Compound  Space group  Theory  Computed bandgap [eV]
SbB3S6  P-1  DFT-HSE06  3.21
Hf$_2$Nb$_3$C$_2$  I4/mmm, No. 139  DFT-r2SCAN  0.00